DFT results

[r2SCAN] Ru2AlO6 in P321, #150: calculated band-gap energy = 0.00 eV
[r2SCAN] Ga3Ir in P4_2/mnm, #136: mean atomic volume = 17.6 Å^3/atom